| crystal | system | method | remark | d_min(O_ads···O_surf), nonbonded [Å] | largest O-O bond length change upon adsorption [Å] |
|---|---|---|---|---|---|
| O₂/β-Si₃N₄(0001) adsorption system with site densities of 6.0 per nm² for OH and 6.0 per nm² for NH | undissociated, 0.67 molecules/nm² | r2SCAN+rVV10 | the surface is metastable, as it has a lower form | 3.00 | 0.000 |